Pt2Y3Ge3 (Cmcm) by r²SCAN -> formation energy from the elements -1.18 eV per atom
InSiTe3 (P-31m) by r2SCAN+rVV10 -> formation energy from the elements -0.29 eV per atom
Pb3InZr5 (P63/mcm) by r²SCAN -> formation energy from the elements -0.41 eV per atom
GaMg2AsN4 (Pmn21) by HSE06 -> formation energy from the elements -0.54 eV per atom
HfZr2O6 (Pnnm) by r²SCAN -> formation energy from the elements -3.71 eV per atom
Nb2BaRb2O7 (C2/m) by r²SCAN -> formation energy from the elements -2.85 eV per atom
Zn3TeS2 (Cc) by r2SCAN+rVV10 -> formation energy from the elements -0.79 eV per atom
Sr2Ge (Pnma) by vdW-DF-cx -> formation energy from the elements -0.60 eV per atom
ErSrF5 (C2/c) by r2SCAN+rVV10 -> formation energy from the elements -4.48 eV per atom
TaW4 (R-3m) by r²SCAN -> formation energy from the elements -0.08 eV per atom
Fe(CH6N4S)2(SCN)2 (P-1) by r2SCAN+rVV10 -> formation energy from the elements -0.06 eV per atom
rhombohedral Ge4Sb2Te7 by r2SCAN+rVV10 -> formation energy from the elements -0.07 eV per atom; vs expt.: formation enthalpy = -134.9 kJ/mol, or -0.10755 eV/atom (layered tetradymite-like, 298 K, silver-saturated, extrapolated from 455-505 K, EMF of galvanic cells)
Ca7Bi3O2 (Cmmm) by r2SCAN+rVV10 -> formation energy from the elements -1.70 eV per atom
CuCaSb (Immm), nonmagnetic calculation by r²SCAN -> formation energy from the elements -0.60 eV per atom
hexagonal close-packed Zn, nonmagnetic calculation by r2SCAN+rVV10 -> formation energy from the elements 0.00 eV per atom
ZnCd4Ag7Ge4S16 (P1) by r2SCANh -> formation energy from the elements -0.47 eV per atom
Ni2Ac (P6/mmm) by r²SCAN -> formation energy from the elements -0.21 eV per atom
Fe2Re3Si3 (P63/mcm) by r²SCAN -> formation energy from the elements -0.30 eV per atom
Ti3CSe (Cmcm) by r²SCAN -> formation energy from the elements -1.02 eV per atom
Cd5OS4 (I-4) by r²SCAN -> formation energy from the elements -0.86 eV per atom
SiSe (Pmma) by r2SCAN+rVV10 -> formation energy from the elements -0.31 eV per atom
BiSr4AsO (I4mm) by r2SCAN+rVV10 -> formation energy from the elements -1.81 eV per atom
HoKO2 (R-3m) by r2SCAN+rVV10 -> formation energy from the elements -3.11 eV per atom
α-quartz GeO2 (P3121) by r2SCAN+rVV10 -> formation energy from the elements -1.80 eV per atom; vs expt.: formation enthalpy = -551 kJ/mol (hexagonal, 298 K)